Computed values

Compound	Symmetry	System	Method	Remark	Result
baddeleyite-type HfO$_{2}$	-	C$_{\mathrm{O}}$-La$_{\mathrm{Hf}}$ complex, O site type: 3 × Hf at mean 2.08 Å, spin polarization 2 μB at q = +1 and 1 μB at q = 0, metastable minimum used for q = 0	HISS	it has rearranged away from the named sites; one charge is never the lowest (negative U); the host also self-traps holes; such values missed their lab check	vertical PL energy, valence band hole captured by the defect at q = 0 2.36 eV; vertical optical ionization energy, hole to the valence band, initial charge state +1 4.88 eV
β-Ga$_{2}$O$_{3}$	-	C$_{\mathrm{O}}$-v$_{\mathrm{O}}$ complex, on O bonded to 3 Ga at 1.91 Å on average and O bonded to 4 Ga at 2.01 Å on average, magnetization 0 μB per cell at charge 0 and 1 μB per cell at charge -1	HSE06	one charge is never the lowest (negative U); the host also self-traps holes; such energies were too low in their lab check	vertical PL energy, valence band hole captured by the defect at q = -1 2.17 eV
HfZrO4	Pc	Mg on Hf's site next to a vacancy of O, on the O site with 2 Hf + 2 Zr neighbours at a mean 2.19 Å, net spin 1 μB at charge -1 and 0 μB at charge -2, in a metastable form at charge -1	HSE06	such energies were too low in their lab check	vertical emission energy for radiative capture of an electron by the defect in charge state -1 0.39 eV; E$_{opt}$ (vertical), electron photoionization to the conduction band from charge -2 2.22 eV
C	Fd-3m	In on C's site, net spin 2 μB at charge +1 and 1 μB at charge 0	r²SCAN	such energies were too low in their lab check	vertical emission energy for radiative capture of an electron by the defect in charge state +1 3.86 eV; E$_{opt}$ (vertical), electron photoionization to the conduction band from charge 0 4.05 eV; vertical PL energy, valence band hole captured by the defect at q = 0 0.31 eV; vertical optical ionization energy, hole to the valence band, initial charge state +1 0.50 eV